bare W(110), C atom (bonded to 2 N, and to 3 W of the surface) of intact adsorbed 1,3-dimethylimidazol-2-ylidene, coverage 0.88 per nm² by r2SCAN ΔSCF on r2SCAN+rVV10 geometries (remark: not checked against measurements) => core-level C 1s binding-energy shift (relative to C bonded to 2 N in gaseous IMe, after adding the adsorbate-free surface's work function) -0.23 eV, initial-state part of the C 1s shift (relative to C bonded to 2 N in gaseous IMe, after adding the adsorbate-free surface's work function) 2.96 eV, final-state (screening) part of the C 1s shift (relative to C bonded to 2 N in gaseous IMe, after adding the adsorbate-free surface's work function) -3.19 eV
dried amorphous SiO2, with strained, exposed Si and 1.4 free OH per nm², C atom (in C4F6; bonded to 2 F and C) of reacted hexafluorobutadiene (inserted into a surface Si-O bond), coverage 0.69 per nm² by HSE06 ΔSCF on r2SCAN+rVV10 geometries (remark: not checked against measurements; one small patch, and a learned potential made the glass; the surface is metastable, as it has a lower form; other products may be lower) => C 1s core-level shift (CLS) from the line of C with bonds to 2 F and to C in gas-phase C4F6 -0.63 eV
hydroxyl-covered hexagonal La2O3(0001) bearing 10.0 OH groups per square nanometer, C atom (in C2H5S; bonded to 2 H, C and S) of reacted EtSH (split into C2H5S (on La) and H (on O)), θ = 0.83 nm⁻² by r2SCAN ΔSCF on r2SCAN+rVV10 geometries (remark: not checked against measurements; one of several forms of this termination; the surface is metastable, as it has a lower form; other products may be lower; a little less sure, as it converged slowly) => core-level C 1s binding-energy shift (relative to C bonded to 2 H, C and S in gaseous EtSH) -2.46 eV, final-state (screening) part of the C 1s shift (relative to C bonded to 2 H, C and S in gaseous EtSH) -1.31 eV
(2×2)-O_hcp/Ru(0001) at θ_O = 0.25, C atom (in C6H5S; bonded to 2 C and S, and to Ru of the surface) of reacted PhSH (split into C6H5S (on O and Ru) and H (on Ru)), θ = 0.99 nm⁻² by RPBE ΔSCF on r2SCAN+rVV10 geometries (remark: not checked against measurements; other products may be lower) => core-level C 1s binding-energy shift (relative to C bonded to 2 C and S in gaseous PhSH, after adding the adsorbate-free surface's work function) -1.76 eV
adsorbate-free Ir(111), C atom (bonded to H and 2 C, and to Ir of the surface; C-C 1.44 to 1.45 Å, C-surface Ir 2.34 Å) of intact adsorbed CoCp2, θ = 0.98 nm⁻² by PBEsol ΔSCF on r2SCAN+rVV10 geometries (remark: not checked against measurements; partly dissociated, with a bond stretched by over 18%) => C 1s binding energy shift relative to C bonded to 4 H in gas-phase CH4, with the work function of the adsorbate-free surface added -0.84 eV
adsorbate-free Mo(110), C atom (bonded to 3 H and In, and to Mo of the surface) of intact adsorbed InMe3, θ = 0.89 nm⁻² by PBEsol ΔSCF on r2SCAN+rVV10 geometries (remark: not checked against measurements; partly dissociated, with a bond stretched by over 18%; at best metastable, as a reacted form is lower) => C 1s XPS chemical shift vs. gas-phase In(CH3)3 (C bonded to 3 H and In) after adding the surface's pre-adsorption work function -1.49 eV
(111) surface of TiN with a full oxygen overlayer where the next nitrogen layer would lie and hydrogen on every third oxygen atom, C atom (bonded to 3 H and In; one of 3 alike) of intact adsorbed InMe3, θ = 1.08 nm⁻² by PBEsol ΔSCF on r2SCAN+rVV10 geometries (remark: not checked against measurements; an idealized termination; the hole is probably overscreened in this small cell) => C 1s XPS chemical shift vs. gas-phase In(CH3)3 (C bonded to 3 H and In) after adding the surface's pre-adsorption work function -1.78 eV
clean (0001) face of Al2O3 in the alpha phase, C atom (bonded to 3 H and O) of intact adsorbed MeOH, θ = 0.73 nm⁻² by r2SCAN ΔSCF on r2SCAN+rVV10 geometries (remark: not checked against measurements) => binding-energy shift of the C 1s XPS peak relative to C attached to 3 H and one O in gaseous methyl alcohol 0.26 eV, initial-state part of the C 1s shift (relative to C bonded to 3 H and O in gaseous MeOH) 1.33 eV, final-state (screening) part of the C 1s shift (relative to C bonded to 3 H and O in gaseous MeOH) -1.07 eV
bare NiSi(010), in the setting Pnma, whose b is the shortest axis, C atom (in C4H10Al; bonded to 2 H, C and Al) of reacted AlEt3 (split into C4H10Al (on Ni) and C2H5 (on Si)), coverage 0.89 per nm² by r2SCAN ΔSCF on r2SCAN+rVV10 geometries (remark: not checked against measurements; the thin slab distorts; the surface is metastable, as it has a lower form; other products may be lower) => core-level C 1s binding-energy shift (relative to C bonded to 2 H, C and Al in gaseous AlEt3, after adding the adsorbate-free surface's work function) -0.99 eV, initial-state part of the C 1s shift (relative to C bonded to 2 H, C and Al in gaseous AlEt3, after adding the adsorbate-free surface's work function) 0.89 eV, final-state (screening) part of the C 1s shift (relative to C bonded to 2 H, C and Al in gaseous AlEt3, after adding the adsorbate-free surface's work function) -1.88 eV
fluorinated (-111) facet of m-HfO2 (θ_F = 18.3 nm⁻²), C atom (bonded to H, N and C; one of 2 alike) of intact adsorbed pyridine, θ = 0.76 nm⁻² by r2SCAN ΔSCF on r2SCAN+rVV10 geometries (remark: not checked against measurements; the surface is metastable, as it has a lower form; a bond of the surface opens) => core-level C 1s binding-energy shift (relative to C bonded to H, N and C in gaseous pyridine) 0.83 eV, initial-state part of the C 1s shift (relative to C bonded to H, N and C in gaseous pyridine) 2.02 eV, final-state (screening) part of the C 1s shift (relative to C bonded to H, N and C in gaseous pyridine) -1.19 eV
SiO2 on 4H-SiC(0001) and (000-1) (model 4), C atom (bonded to 1 N at 1.52 Å and 3 Si at 1.96 to 1.99 Å; bonded to the added N; 1.3 Å into the 4H-SiC from the interface at the Si face (0001) of 4H-SiC) at a C dangling bond (backed by three C, a C on a Si site of the top layer) with N in place of the C (charge +1; spin moment 1 μB; 1.1 Å into the 4H-SiC from the interface at the Si face (0001) of 4H-SiC) in a stack by HSE06 ΔSCF (remark: atoms' shifts narrowly missed their lab check; one small model of the interface; the mean of any spin-split line) => ΔBE(C 1s) vs. the interior average of defect-free 4H-SiC 2.35 eV
diamond cubic Si (space group Fd-3m), B on Si's site next to interstitial C, charge +1, atom: C with 1 B at 1.42 Å and 3 Si at 2.04 to 2.05 Å, part of the defect by r2SCAN ΔSCF (remark: such values missed their lab check; one k-point can split like atoms by about 0.3 eV) => C 1s XPS chemical shift vs. C on the Si site (q = 0) 0.23 eV, initial-state C 1s binding-energy shift with respect to the C_Si defect with charge 0 -0.08 eV, final-state component of the C 1s CLS (vs. C_Si with q = 0) 0.31 eV
adsorbate-free Rh(111), C atom (in C2H6NSi; bonded to 3 H and N; one of 2 alike) of reacted SiH3(NMe2) (split into C2H6NSi (on Rh) and 3 × H (on Rh)), θ = 1.01 nm⁻² by r2SCAN ΔSCF on r2SCAN+rVV10 geometries (remark: not checked against measurements; other products may be lower; the hole is probably overscreened in this small cell; a charge-transfer final state, so the main line may lie higher) => core-level C 1s binding-energy shift (relative to C bonded to 3 H and N in gaseous SiH3(NMe2), after adding the adsorbate-free surface's work function) -0.60 eV, final-state (screening) part of the C 1s shift (relative to C bonded to 3 H and N in gaseous SiH3(NMe2), after adding the adsorbate-free surface's work function) -1.66 eV
pristine β-Si3N4(0001), C atom (in C2H3O; bonded to 3 H and C) of reacted acetic acid (split into C2H3O (on N and Si) and OH (on Si)), θ = 0.67 nm⁻² by r2SCAN ΔSCF on r2SCAN+rVV10 geometries (remark: not checked against measurements; the surface is metastable, as it has a lower form; other products may be lower) => C 1s core-level shift (CLS) from the line of C with bonds to 3 H and to C in gas-phase AcOH -0.34 eV, initial-state C 1s CLS vs. C with 3 H and one C as nearest neighbors in AcOH vapor 1.04 eV, final-state contribution to the C 1s core-level shift relative to C bonded to 3 H and C in gas-phase AcOH -1.38 eV
a-InGaZnO4 with OH coverage of 6.9 nm⁻², C atom (in C5H8InO3; bonded to H and 2 C) of the adsorbed product of the step O-In(acac)2* + H2O → O-In(OH)(acac)* + Hacac (earlier: In(acac)3 binds at O-H and loses acac as Hacac), θ = 0.86 nm⁻² by r2SCAN ΔSCF on r2SCAN+rVV10 geometries (remark: not checked against measurements; one small patch, and a learned potential made the glass; the surface is metastable, as it has a lower form; the product may have lower forms) => core-level C 1s binding-energy shift (relative to C bonded to H and 2 C in gaseous In(acac)3) -0.56 eV, initial-state part of the C 1s shift (relative to C bonded to H and 2 C in gaseous In(acac)3) 0.30 eV, final-state (screening) part of the C 1s shift (relative to C bonded to H and 2 C in gaseous In(acac)3) -0.86 eV
C (space group Fd-3m), Zr_C, charge 0, atom: C with 4 C at 1.53 to 1.59 Å and 1 Zr at 2.58 Å, 2.6 Å from the defect by HSE06 ΔSCF on r2SCAN geometries (remark: such values missed their lab check) => C 1s core-level binding energy shift from the defect-free crystal 0.58 eV